Simulation summary

Calculations on monoclinic Cu24As7PoS31I [Cm, no. 8] with r2SCANh yield a density of 4.70 g/cm³.
Calculations on hexagonal KSc2Hf3B8O2 [P-6m2, no. 187] with r²SCAN yield an elongation of the equilibrium shape of 1.
With r²SCAN, we obtain for the (001) surface of tetragonal ordered Mg0.5Cd0.5Te [P-4m2, no. 115] a surface energy of 0.37 J/m2.
With r²SCAN, we obtain for the (10-1) surface of monoclinic In7Ga16ReN24 [Pm, no. 6] a surface energy of 1.48 J/m2.
With r2SCAN+rVV10, we obtain for Ag2W5S12 [P2] a shear modulus of 19 GPa and a Young's modulus of 49 GPa.
With r²SCAN, we obtain for monoclinic Hf5Ta3W4C12 [C2/m, no. 12] a volume of 11.2 Å³/atom.
With r2SCANh, we obtain for orthorhombic Si3C3H4 [Imm2, no. 44] a calculated band gap of 3.49 eV.
With HSE06, we obtain for triclinic Mg38GeO40 [P1, no. 1] a formation energy of -2.75 eV/atom.
Calculations on H in an interstitial position in monoclinic Se6S [C2, no. 5] with the study of a defect (r2SCAN+rVV10, against HSE06's band edges) yield a defect's formation energy in mid-gap, under the growth that favours it of 1.32 eV.
With r2SCAN+U, we obtain for triclinic CsLiNi12Sb2O18 [P-1, no. 2] a formation energy of -1.40 eV/atom.
Calculations on tetragonal Hf3GeO8 [I-42m, no. 121] with r²SCAN yield a volume of 10.8 Å³/atom.
Calculations on a neutral Ni vacancy in L10 NiPt [P4/mmm] with r²SCAN yield a change of the net moment by a vacancy of -0.61 μB.
Calculations on Al3F11 [P21/c] with PBE0 yield a formation energy of -3.19 eV/atom.
Calculations on triclinic MnSc14HfO24 [P-1, no. 2] with PBE0 (remark: the magnetic order is undecided) yield a magnetic moment of 0.12 μB/atom.
With r²SCAN, we obtain for monoclinic LiLu2BiO6 [P21/c, no. 14] a shear modulus of 48 GPa and a Young's modulus of 120 GPa.
With r²SCAN, we obtain for orthorhombic LaB3C3 [Cmme, no. 67] a formation energy of -0.30 eV/atom.